Calculated properties

| formula | space group | case | method | quadrupole coupling eQVzz/h of ⁶⁹Ga [MHz] | field-gradient asymmetry η | net spin on the atom (in its Voronoi cell) [electrons] | net s spin on the atom (in its PAW sphere) [electrons] | net p spin on the atom (in its PAW sphere) [electrons] | net d spin on the atom (in its PAW sphere) [electrons] |
|---|---|---|---|---|---|---|---|---|---|
| beta-Ga2O3 | C2/m | Ca on Ga's site next to interstitial H, charge +1, spin 1/2, on the Ga site with 6 O at a mean 2.00 Å, about C1 symmetry, nucleus: Ga with 4 O at 1.80 to 1.90 Å, 1.9 Å from the atom with the most spin | HSE | 35.4 | 0.38 | -0.005 | -0.004 | -0.009 | 0.005 |